Mo in Im-3m, Si-F pair (Si on Mo's site and F off-centre on a vacant Mo site), 108-site supercell, 3.28 Å apart, on lattice sites 3.15 Å apart, sharing 2 host neighbours, F beside 5 Mo | DFT-r2SCAN (remark: this method missed its lab check on indium's pairs in Cu and Ag; may include binding to the vacancy beside F) | binding energy (positive if they attract): 0.141 eV
one F atom on free-standing monolayer h-BN with a 21.8° tilt boundary of pentagons and heptagons, with N-N bonds, the relaxed defect's two sides differ, and one is called the upper | rev-vdW-DF2 on r2SCAN+rVV10 geometries (remark: barely checked against measurements) | binding energy (at its deepest site, against the free atom, positive if bound): 3.39 eV | energy relative to ½ F2 (at its deepest site): -2.22 eV | energy relative to an adatom on the pristine sheet (at its deepest site): -1.31 eV
single Bi atom on free-standing monolayer 1H-MoSe<sub>2</sub> with one Se of the top layer substituted by O | RPBE on r2SCAN+rVV10 geometries (remark: the same calculation in r2SCAN+rVV10 missed its lab check) | binding energy (at its deepest site, against the free atom, positive if bound): -0.06 eV | energy relative to the free atom (at the transition state for passing through): 5.46 eV | energy relative to an adatom on the pristine sheet (at its deepest site): 0.02 eV | energy relative to an adatom on the pristine sheet (at the transition state for passing through): 5.42 eV
one Sr atom on free-standing monolayer 1T-PtSe2 with two Se vacancies, one in each face and as close as they can be | RPBE on r2SCAN+rVV10 geometries (remark: the same calculation in r2SCAN+rVV10 missed its lab check) | binding energy (at its deepest site, against the free atom, positive if bound): 3.81 eV | energy relative to the free atom (at the transition state for passing through): -2.14 eV | energy relative to an adatom on the pristine sheet (at its deepest site): -2.10 eV | energy relative to an adatom on the pristine sheet (at the transition state for passing through): -0.43 eV
Ir in #225, substitutional-interstitial Ti-H pair (Ti on the Ir site), 108-site supercell, 4.30 Å apart, sharing 1 host neighbour, H beside 6 Ir | DFT-r2SCAN (remark: not checked against measurements) | binding energy (positive if they attract): 0.038 eV
Al in #225, H-S pair, with H interstitial and S substituting off-center for Al,, 108-site supercell, 2.65 Å apart, sharing 2 host neighbours, H beside 4 Al, S beside 3 Al | RPBE on rescaled r2SCAN geometries (remark: not checked against measurements; may include binding to the vacancy beside S) | binding energy (positive if they attract): 0.124 eV
Ru in P63/mmc, Cu-Cl pair (Cu on Ru's site and Cl off-centre on a vacant Ru site), 96-site supercell, 2.73 Å apart, on lattice sites 2.65 Å apart, sharing 2 host neighbours, Cl beside 4 Ru | PBEsol on rescaled r2SCAN geometries (remark: the same calculation in r2SCAN missed its lab check on indium's pairs in Cu and Ag; may include binding to the vacancy beside Cl) | binding energy (positive if they attract): 0.382 eV
one Au adatom on free-standing monolayer 1H-MoS<sub>2</sub> with two S vacancies, one per face at the closest possible separation, under 4% biaxial tensile strain | HSE06+rVV10 on r2SCAN+rVV10 geometries (remark: the same calculation in r2SCAN+rVV10 missed its lab check) | binding energy (at its deepest site, against the free atom, positive if bound): 3.99 eV | energy relative to the free atom (at the transition state for passing through): -3.12 eV | energy relative to an adatom on the pristine sheet (at its deepest site): -3.16 eV | energy relative to an adatom on the pristine sheet (at the transition state for passing through): -2.29 eV
1T-PtS<sub>2</sub> monolayer, free-standing, with adjacent upper-face and lower-face S vacancies at minimum separation and one Y atom | HSE06+rVV10 on r2SCAN+rVV10 geometries (remark: the same calculation in r2SCAN+rVV10 missed its lab check; the empty opening is metastable; a lower state that displaces an atom of the sheet isn't counted) | binding energy (at its deepest site, against the free atom, positive if bound): 7.54 eV | energy relative to an adatom on the pristine sheet (at its deepest site): -2.55 eV
1T-SnS<sub>2</sub> monolayer, free-standing, with adjacent upper-face and lower-face S vacancies at minimum separation and one In atom | r2SCAN+rVV10 (remark: this method missed its lab check; a lower state that displaces an atom of the sheet isn't counted) | binding energy (at its deepest site, against the free atom, positive if bound): 2.36 eV | energy relative to bulk In (at its deepest site): 0.28 eV | energy relative to an adatom on the pristine sheet (at its deepest site): -0.08 eV
one Nb atom on free-standing monolayer 1H-WSe2 with two neighbouring empty Se columns | RPBE on r2SCAN+rVV10 geometries (remark: the same calculation in r2SCAN+rVV10 missed its lab check) | binding energy (at its deepest site, against the free atom, positive if bound): 5.36 eV | energy relative to the free atom (at the transition state for passing through): -3.95 eV | energy relative to an adatom on the pristine sheet (at its deepest site): -4.13 eV | energy relative to an adatom on the pristine sheet (at the transition state for passing through): -2.72 eV
Cu in Fm-3m, Zn-Cl pair (Zn on Cu's site and Cl on Cu's site), 108-site supercell, 3.60 Å apart, on lattice sites 3.57 Å apart, sharing 4 host neighbours | RPBE on rescaled r2SCAN geometries (remark: the same calculation in r2SCAN missed its lab check on indium's pairs in Cu and Ag) | binding energy (positive if they attract): 0.016 eV
CuAl2 in I4/mcm, Si-O pair (Si on Cu's site and interstitial O), θ phase structure, 96-site supercell, 3.82 Å apart, sharing 1 host neighbour, O beside 4 Al | PBEsol on rescaled r2SCAN geometries (remark: not checked against measurements; the lone Si has another site of nearly the same energy) | binding energy (positive if they attract): -0.071 eV
single V atom on free-standing monolayer 1H-MoSe<sub>2</sub> with one Se of the top layer substituted by O | HSE06+rVV10 on r2SCAN+rVV10 geometries (remark: the same calculation in r2SCAN+rVV10 missed its lab check; a lower state that displaces an atom of the sheet isn't counted) | binding energy (at its deepest site, against the free atom, positive if bound): 2.43 eV | energy relative to an adatom on the pristine sheet (at its deepest site): -0.83 eV
one F atom on free-standing graphene with a divacancy rebuilt as three pentagons and three heptagons | r2SCAN+rVV10 (remark: barely checked against measurements) | binding energy (at its deepest site, against the free atom, positive if bound): 2.94 eV | energy relative to ½ F2 (at its deepest site): -2.10 eV | energy relative to an adatom on the pristine sheet (at its deepest site): -1.43 eV